Computed values

Within r2SCAN, Zr6FeSn2 (P-62m) is found to have a mass density of 7.19 g cm⁻³, a signed distance to the hull of all other phases (positive above) of 25 meV per atom, a cohesive energy per atom of 5.42 eV per atom and a DOS at EF of 0.96 per eV per atom.
orthorhombic CuS (Cmcm) was studied in r2SCAN+rVV10, where its net magnetic moment μ equals 0.00 μB per atom.